DFT results

HfO2 in Pca21, La on Hf's site next to Ta on Hf's site, charge -1, spin 1/2, about C1 symmetry, nucleus: Hf with 7 O at 2.04 to 2.23 Å, 3.5 Å from the atom with the most spin by r2SCAN on HSE06 geometries (remark: hardly checked against measurements for such a metal; the electron may be partly the host's own; the isotropic part lacks core polarization) → isotropic hyperfine coupling constant of ¹⁷⁷Hf 14.8 MHz, ¹⁷⁷Hf dipolar HFC A$_{dip}$ (A∥ = A$_{iso}$ + 2A_dip) -0.43 MHz